Computed values

mBEEF predicts that tetragonal Mg5S4Te (I-4m2) (under biaxial strain of +2.25% in the (001) plane, other dimensions fixed) has an E(ε) − E(0) of 8.765 meV/atom and an average in-plane stress (σ_xx + σ_yy)/2 (tensile > 0) of 2.514 GPa.

PET-OMAD-S (machine-learned potential) gives orthorhombic intermetallic W4Mo (Fmmm) (+1.6% strain applied along the [010] axis) an E(ε) − E(0) of 3.725 meV/atom and a uniaxial stress (+ tensile, − compressive) of 4.753 GPa.